Computed values

* SnPb4Te4S [C2/m, No. 12]: DFT (PBEsol) enthalpy of mixing ΔH_mix from the C2/m end members Pb4SnTe5 and Pb4SnS5 13.07 meV atom⁻¹